With rVV10, we obtain for CuCoSe2 in #115 (remark: not the ground state) a ΔE_f of -0.1 eV atom⁻¹.